Ge, pair made of substitutional Ga and substitutional Si, at the measured lattice, charge -1, C3v symmetry by RPBE -> defect bond length d_Si-Ga from a single-k-point calculation in the 64-site supercell 2.379 Å